Computed values

Ca3Al3TaSi2O14 in P321 / r2SCAN / phonon free energy at 50 K 82 meV/atom / phonon free energy at 100 K 81 meV/atom / phonon free energy at 200 K 73 meV/atom / phonon free energy at 298 K 59 meV/atom / phonon free energy at 600 K -17 meV/atom / phonon free energy at 1000 K -170 meV/atom
LaAg5F8 in I-4m2, hole carriers / r2SCAN with spin–orbit coupling (remark: The undoped crystal's own electrons and holes change the coefficient by 10 μV/K or more up to 10¹⁹ per cm³ at 900 K, and the second set's often at heavier doping and lower temperature too. Those values hang on the gap, and on giving electrons and holes the same relaxation time. r2SCAN usually makes a gap too narrow. HSE06 gives these bands a gap of 2.62 eV; The holes are so heavy that they may hop rather than move in bands, which the calculation assumes) / thermopower at room temperature for a doping level of 1e+18 cm⁻³ 769 uV/K / thermopower at room temperature for a doping level of 1e+19 cm⁻³ 570 uV/K / thermopower at room temperature for a doping level of 1e+20 cm⁻³ 372 uV/K / thermopower at room temperature for a doping level of 1e+21 cm⁻³ 172 uV/K
LuSBr in Pmmn, at a temperature of 300 K / r2SCAN+rVV10 / median group velocity of heat-carrying phonons along the direction of lowest thermal conductivity 0.72 km s⁻¹ / median phonon lifetime (heat-carrying modes, minimum-κ direction) 20 ps
BaCuMgF7 in P21/c, at 300 K / r2SCAN / lattice thermal conductivity 2.3 W/m-K / lattice thermal conductivity κ_pure of isotopically pure material 2.3 W/m-K / lattice contribution to the thermal conductivity with 100 nm grains 1.8 W/m-K / lattice heat diffusivity 0.84 mm²/s / volumetric specific heat at constant volume 2.75 MJ/(m³ K) / C_v-weighted anharmonic phonon linewidth as % of frequency 2.3
NiHf2S4 in Cm, at a temperature of 600 K / r2SCAN / lattice thermal conductivity κ_L in the a direction 3.4 W/m-K / lattice thermal conductivity along the b axis 5.0 W/m-K / lattice part of the thermal conductivity along c 4.3 W/m-K
Ba2CaGa2P4 in C2/m / r2SCAN with spin–orbit coupling (remark: The undoped crystal's own electrons and holes change the coefficient by 10 μV/K or more up to 10¹⁹ per cm³ at 600 K and up to 10²⁰ at 900 K, and the second set's often at heavier doping and lower temperature too. Those values, of which some even have their sign reversed, hang on the gap, and on giving electrons and holes the same relaxation time. r2SCAN usually makes a gap too narrow. HSE06 gives these bands a gap of 0.86 eV) / smallest principal value of intrinsic σ/τ at room temperature 6.5e-05 ×10¹⁸ per Ω m s / smallest principal value of intrinsic σ/τ at 600 K 0.020 ×10¹⁸ per Ω m s / smallest principal value of intrinsic σ/τ at 900 K 0.16 ×10¹⁸ per Ω m s
HfCoGa in P-62m / r2SCAN / rms vibrational amplitude of hafnium along a single axis at T = 298 K 0.067 Å / rms vibrational amplitude of cobalt along a single axis at T = 298 K 0.069 Å / rms vibrational amplitude of gallium along a single axis at T = 298 K 0.073 Å
La2Mo2O9 (LAMOX) in P1, hole carriers / r2SCAN with spin–orbit coupling (remark: The holes are so heavy that they may hop rather than move in bands, which the calculation assumes) / thermopower at 600 K for a doping level of 1e+18 cm⁻³ 790 uV/K / thermopower at 600 K for a doping level of 1e+19 cm⁻³ 592 uV/K / thermopower at 600 K for a doping level of 1e+20 cm⁻³ 394 uV/K / thermopower at 600 K for a doping level of 1e+21 cm⁻³ 194 uV/K